{"compound": "Al6BAs7", "space_group": "R3m", "method": "revPBE0", "theoretical Eg [eV]": 1.70}